At the r²SCAN level, a Zr_La center in hexagonal CaLa2Ag6 (space group P6/mmm, #191) (1 in 6) shows a density of states within about 0.4 eV of the Fermi energy of 0.674 states/eV per atom.

At the r²SCAN level, the (11-20) surface of CsPtF6 (space group R-3m) (8.0 Å film) shows a vacuum work function of 8.2 eV.

According to PET-OMat-S (machine-learned potential), Ca substituting for La in La3Pt2In3 (space group P-62m) (1 in 9) has a substitution energy of 0.5 eV.

At the OFR2 level, a neutral Si_Ge center in tetragonal VW2GeSi5 (space group I4mm, #107) (36-atom cell) shows a density of states within about 0.4 eV of the Fermi energy of 0.259 states/eV per atom.

At the PET-MAD-S 1.6 (machine-learned potential) level, the rhombohedral Ba2Pt6GeAs(11-20) surface (space group R-3m, #166) (6.7 Å film) shows a surface energy of 1.0 J m-2.

According to LDA, cubic ZrRhAs (space group F-43m, #216) has an optical anisotropy Δn (n_e − n_o) of 0.000.

At the BLYP level, a neutral As_Sb center in trigonal Hf4Sb2AsP (space group P-3m1, #164) (32-atom cell) (remark: doubtful) shows a density of states within about 0.4 eV of the Fermi energy of 0.285 states/eV per atom.

According to r²SCAN, tetragonal Ga2Al2B3As7 (space group I-4m2, #119) has an a-axis lattice constant of 3.707 Å and a cell length c of 38.08 Å.

According to PBEsol+DMFT, the orthorhombic Fe4Co(0 0 1) surface (space group Fmmm, #69) (9.9 Å film) has a maximum long-time d-shell magnetic moment in the paramagnetic phase of 2.378 μB and a max. d-shell μ_inst of 2.681 μB.

At the HSE12s level, orthorhombic TaNiPdAu (space group F222, #22) shows a V/N of 15 Å³/atom.

According to LDA, trigonal Ga3AlN2As2 (space group P3m1, #156) has a density of states within about 0.4 eV of the Fermi energy of 0.134 states/eV per atom.

According to PBEsol, Y substituting for In in delafossite AgInO2 (space group R-3m) (1 in 7) has a substitution energy of -4.6 eV.

According to HISS, the rhombohedral lutetium oxide(0001) surface (space group R-3c, #167) (4.9 Å film) has an ionisation energy of 4.7 eV.

At the RPA@r2SCAN level, B2 Mo0.5W0.5 shows a mixing enthalpy (reference states: Mo and W, both in space group Im-3m) of -1.789 meV atom⁻¹.

At the PBEsol level, the orthorhombic iridium tetrafluoride(1 0 0) surface (space group Fdd2, #43) (9.4 Å film) (remark: doubtful) shows a net spin moment of 0.4 Bohr magnetons per atom.

At the HISS+SOC level, the trigonal SrBeSbH(11-20) surface (space group P3m1, #156) (16.8 Å film) shows a calculated minimum direct band gap of 2.228 eV.

According to PET-OMAD-S (machine-learned potential), the (100) surface of LaTi2Rh2 (space group I4/mmm) (6.4 Å film) has a surface energy of 1.6 J m-2.

At the r²SCAN level, a thin (10-10)-oriented layer of Sc3Ir2In3 (about 13 Å thick (on the ordered crystal's own axes)) shows a density of states within about 0.2 eV of the Fermi energy of 0.614 states/eV per atom.

At the r²SCAN level, the (110) surface of MgHgS2 (space group Pmc21) (10.6 Å film) shows an electron affinity (EA) of 4.3 eV.

At the PBEsol level, a neutral La vacancy in La6UO12 (space group R-3) (38-atom cell) shows an average nearest-neighbor outward relaxation at the defect site of 0.311 Å and a maximum displacement of a host atom from its unrelaxed position of 0.464 Å.

At the SCAN+rVV10 level, Li substituting for Ge in A15 Nb3Ge (space group Pm-3n) (1 in 8) shows a density of states within about 0.4 eV of the Fermi energy of 1.044 states/eV per atom.

At the SCAN+rVV10 level, the hexagonal cesium hydride(10-10) surface (space group P63/mmc, #194) (7.4 Å film) (remark: doubtful: it includes the strain energy of another functional's geometry) shows a surface energy of 0.2 J m-2.

According to r2SCAN+rVV10+SOC, a Sn_Cu center (site 2 of 2) in famatinite (Cu3SbS4) (1 in 12) (remark: doubtful: it includes the strain energy of another functional's geometry) has a substitution energy of 1.3 eV.

According to r2SCAN+SOC, rhombohedral YSc2Pd4Zn (space group R-3m, #166) has a density of states within about 0.2 eV of the Fermi energy of 0.652 states/eV per atom.

According to PBEsol, a Mn_Pd center in tetragonal PdAuIn2 (space group P4/mmm, #123) (1 in 8) (remark: doubtful) has a substitution energy of 1.8 eV.

At the MACE-MPA-0 (machine-learned potential) level, an In_Mg center in hexagonal magnesium cyanamide (space group P63/mmc, #194) (1 in 18) shows a substitution energy of 2.4 eV.

According to HSE06, Mo3RuC2N2 (space group P-3m1) has a density of states within about 0.4 eV of the Fermi energy of 0.400 states/eV per atom.

According to r²SCAN, tetragonal Yb2CdS4 (space group I41/amd, #141) has an a-axis lattice constant of 7.866 Å and a cell length c of 11.11 Å.

At the TASK level, the orthorhombic Al5P2AsSb2(1 0 0) surface (space group Imm2, #44) (4.1 Å film) shows a calculated band gap E_g of 2.8 eV.

According to r2SCAN+SOC, tetragonal ScZrTe (space group P4/nmm, #129) has a density of states within about 0.2 eV of the Fermi energy of 0.645 states/eV per atom.

According to SevenNet-0 (machine-learned potential), orthorhombic MnVCo4Sn6 (space group Immm, #71) has a Voigt–Reuss–Hill shear modulus of 35.97 GPa, a Young's modulus E in the Hill approximation of 98.75 GPa, a Γ-point frequency of the computational cell's topmost phonon branch of 247.5 cm^-1, an alloy formation enthalpy from the Cmmm parent compounds MnCo2Sn3 and VCo2Sn3 of -2.200 meV atom⁻¹, a VRH Poisson's ratio of 0.373 and a polycrystalline longitudinal elastic wave velocity v_l of 4.690 km s⁻¹.

According to r²SCAN, a Ti_Nb center in tetragonal HfNb2Mo3 (space group P4/mmm, #123) (1 in 8) has an a-axis lattice constant of 3.231 Å, a cell length c of 9.811 Å, an average distance from the dopant site to its 8 nearest neighbors of 2.781 Å and a volume change per atom of -0.400 %.